Ba1 La2 Te4 [Pnma] was studied in r2SCAN with spin–orbit coupling, where its spin-splitting energy ΔE (VB) equals 0.00 meV, its valence-band linear Rashba/Dresselhaus spin-splitting coefficient equals 0.00 eV Å, its SOC-induced conduction-band spin splitting equals 0.00 meV and its coefficient α of the linear-in-k spin splitting in the conduction band equals 0.00 eV Å.
Cs3KTh2S6 [C2/m] was studied in r2SCAN with spin–orbit coupling, where its spin-splitting energy ΔE (VB) equals 0.00 meV, its valence-band linear Rashba/Dresselhaus spin-splitting coefficient equals 0.00 eV Å, its SOC-induced conduction-band spin splitting equals 0.00 meV and its coefficient α of the linear-in-k spin splitting in the conduction band equals 0.00 eV Å.
Br6 Cu1 Rb1 [P-1] was studied in r2SCAN with spin–orbit coupling, where its spin-splitting energy ΔE (VB) equals 0.00 meV, its valence-band linear Rashba/Dresselhaus spin-splitting coefficient equals 0.00 eV Å, its SOC-induced conduction-band spin splitting equals 0.00 meV and its coefficient α of the linear-in-k spin splitting in the conduction band equals 0.00 eV Å.
Within r2SCAN with spin–orbit coupling, O1 Sr1 Te1 Zn1 [P63mc] is found to have a spin-splitting energy ΔE (VB) of 0.00 meV, a SOC-induced conduction-band spin splitting of 0.00 meV and a coefficient α of the linear-in-k spin splitting in the conduction band of 0.24 eV Å.
Within r2SCAN with spin–orbit coupling, Co2O3 (dicobalt trioxide) [R-3] is found to have a spin-splitting energy ΔE (VB) of 0.00 meV, a valence-band linear Rashba/Dresselhaus spin-splitting coefficient of 0.00 eV Å, a SOC-induced conduction-band spin splitting of 0.00 meV and a coefficient α of the linear-in-k spin splitting in the conduction band of 0.00 eV Å.
Within r2SCAN with spin–orbit coupling, RbK3H4 [Pm-3m] is found to have a spin-splitting energy ΔE (VB) of 0.00 meV, a valence-band linear Rashba/Dresselhaus spin-splitting coefficient of 0.00 eV Å, a conduction-band spin-orbit splitting ΔSO of 0.002 eV, a SOC-induced conduction-band spin splitting of 0.00 meV and a coefficient α of the linear-in-k spin splitting in the conduction band of 0.00 eV Å.
Within r2SCAN with spin–orbit coupling, Cl7 Nb3 Se5 [P21/m] is found to have a spin-splitting energy ΔE (VB) of 0.00 meV, a valence-band linear Rashba/Dresselhaus spin-splitting coefficient of 0.00 eV Å, a SOC-induced conduction-band spin splitting of 0.00 meV and a coefficient α of the linear-in-k spin splitting in the conduction band of 0.00 eV Å.
Within r2SCAN with spin–orbit coupling, CaHf2WO8 [Cmmm] is found to have a spin-splitting energy ΔE (VB) of 0.00 meV, a valence-band linear Rashba/Dresselhaus spin-splitting coefficient of 0.00 eV Å, a SOC-induced conduction-band spin splitting of 0.00 meV and a coefficient α of the linear-in-k spin splitting in the conduction band of 0.00 eV Å.
Within r2SCAN with spin–orbit coupling, C28H12F4I2N2 [P-1] is found to have a spin-splitting energy ΔE (VB) of 0.00 meV, a valence-band linear Rashba/Dresselhaus spin-splitting coefficient of 0.00 eV Å, a SOC-induced conduction-band spin splitting of 0.00 meV and a coefficient α of the linear-in-k spin splitting in the conduction band of 0.00 eV Å.
Ca2ThH8 [Immm] was studied in r2SCAN with spin–orbit coupling, where its spin-splitting energy ΔE (VB) equals 0.00 meV, its valence-band linear Rashba/Dresselhaus spin-splitting coefficient equals 0.00 eV Å, its SOC-induced conduction-band spin splitting equals 0.00 meV and its coefficient α of the linear-in-k spin splitting in the conduction band equals 0.00 eV Å.
Within r2SCAN with spin–orbit coupling, La3 Rb4 S8 Tl1 [R-3m] is found to have a spin-splitting energy ΔE (VB) of 0.00 meV, a valence-band linear Rashba/Dresselhaus spin-splitting coefficient of 0.00 eV Å, a SOC-induced conduction-band spin splitting of 0.00 meV and a coefficient α of the linear-in-k spin splitting in the conduction band of 0.00 eV Å.
Within r2SCAN with spin–orbit coupling, C4H2Cl2N2S [P21/c] is found to have a spin-splitting energy ΔE (VB) of 0.00 meV, a valence-band linear Rashba/Dresselhaus spin-splitting coefficient of 0.00 eV Å, a SOC-induced conduction-band spin splitting of 0.00 meV and a coefficient α of the linear-in-k spin splitting in the conduction band of 0.00 eV Å.
Cs2IF [P4/nmm] was studied in r2SCAN with spin–orbit coupling, where its spin-splitting energy ΔE (VB) equals 0.00 meV, its valence-band linear Rashba/Dresselhaus spin-splitting coefficient equals 0.00 eV Å, its SOC-induced conduction-band spin splitting equals 0.00 meV and its coefficient α of the linear-in-k spin splitting in the conduction band equals 0.00 eV Å.
C8H15N3S [P-1] was studied in r2SCAN with spin–orbit coupling, where its spin-splitting energy ΔE (VB) equals 0.00 meV, its valence-band linear Rashba/Dresselhaus spin-splitting coefficient equals 0.00 eV Å, its SOC-induced conduction-band spin splitting equals 0.00 meV and its coefficient α of the linear-in-k spin splitting in the conduction band equals 0.00 eV Å.
Within r2SCAN with spin–orbit coupling, C17H23NO4 [P1] is found to have a spin-splitting energy ΔE (VB) of 0.00 meV and a SOC-induced conduction-band spin splitting of 0.00 meV.
Within r2SCAN with spin–orbit coupling, Cl5 Cs3 Pd1 [P4/mbm] is found to have a spin-splitting energy ΔE (VB) of 0.00 meV, a valence-band linear Rashba/Dresselhaus spin-splitting coefficient of 0.00 eV Å, a SOC-induced conduction-band spin splitting of 0.00 meV and a coefficient α of the linear-in-k spin splitting in the conduction band of 0.00 eV Å.